- InGaZnO4 (amorphous, 6.9 surface OH per nm²), Al atom (in AlCl; bonded to Cl, and to 3 O of the surface) of the adsorbed product of the step O-H* + O-AlMeCl* → (O)2AlCl* + CH4 (earlier: AlMe2Cl monomer binds at O-H and loses Me as CH4), coverage 0.86 per nm²: r2SCAN+rVV10 (remark: one small patch, and a learned potential made the glass; the surface is metastable, as it has a lower form; the product may have lower forms) Al-Cl bond distance 2.16 Å, shortest Al–O bond length to the surface 1.73 Å, d_max(Al–O) to the surface 1.80 Å, vertical offset Δz from the highest non-H atom of the pre-adsorption surface -0.1 Å